First-principles data

HSE06 ΔSCF on r²SCAN+rVV10 geometries run on clean α-Al2O3(0001), surface Al atom (bonded to 3 O, and to Cl of the adsorbate; 0.5 Å above the adsorbate-free surface's top heavy atom) beside reacted SnCl4 (split into Cl3Sn (on Al and O) and Cl (on Al)), coverage 0.73 per nm² (remark: its lab check passed, but had no case like this; its calibration, in a metal, may not carry over; other products may be lower) finished: binding energy E_b of the aluminum 2p3/2 level with respect to the vacuum level of the surface without adsorbates (calibrated to one measured line) = 77.82 eV
PBEsol ΔSCF on r²SCAN+rVV10 geometries run on bare RuAl(110), surface Al atom (bonded to 6 Ru and 2 Al, and to F of the adsorbate; 0.1 Å above the adsorbate-free surface's top heavy atom; one of 2 alike) beside intact adsorbed WF6, coverage 1.00 per nm² (remark: its lab check passed, but had no case like this; partly dissociated, with a bond stretched by over 18%; its calibration, in a metal, may not carry over; at best metastable, as a reacted form is lower) finished: E_B(Al 2p3/2) (E_F = 0, calibrated to one experimental line) = 72.44 eV
HSE06 ΔSCF on r²SCAN+rVV10 geometries run on α-cristobalite SiO2(101) with 4.9 single silanols per nm², Al atom (in C2H8AlHfO3; bonded to 2 O and 2 C) of the adsorbed product of the step Hf-O-H* + AlMe3 → Hf-O-AlMe2* + CH4 (earlier: HfCl4 binds at O-H and loses Cl as HCl, then H2O replaces the grafted group's Cl with OH, releasing HCl (three times)), coverage 0.61 per nm² (remark: its lab check passed, but had no case like this; its calibration, in a metal, may not carry over; the product may have lower forms) finished: binding energy E_b of the aluminum 2p3/2 level with respect to the vacuum level of the surface without adsorbates (calibrated to one measured line) = 78.78 eV
PBEsol ΔSCF on r²SCAN+rVV10 geometries run on clean NiAl(110) surface, surface Al atom (bonded to 6 Ni and 2 Al, and to O of the adsorbate; 0.2 Å above the adsorbate-free surface's top heavy atom) beside intact adsorbed EtCOOH, coverage 1.08 per nm² (remark: its lab check passed, but had no case like this; its calibration, in a metal, may not carry over) finished: E_B(Al 2p3/2) (E_F = 0, calibrated to one experimental line) = 72.94 eV
PBEsol ΔSCF on r²SCAN+rVV10 geometries run on clean AlN(10-10) surface, surface Al atom (bonded to 4 N, and to Mg of the adsorbate; 0.9 Å below the adsorbate-free surface's top heavy atom) beside intact adsorbed MgCp2, coverage 1.08 per nm² (remark: its lab check passed, but had no case like this; partly dissociated, with a bond stretched by over 18%; its calibration, in a metal, may not carry over) finished: binding energy E_b of the aluminum 2p3/2 level with respect to the vacuum level of the surface without adsorbates (calibrated to one measured line) = 77.39 eV